First-principles data

The Mo_Cu + O_i defect complex in Cu (space group No. 225) (108-site supercell, 1.91 Å apart, sharing 4 host neighbours, O beside 5 Cu) was studied in RPBE on rescaled r2SCAN geometries (remark: not checked against measurements), where its binding energy (positive if they attract) equals 0.728 eV.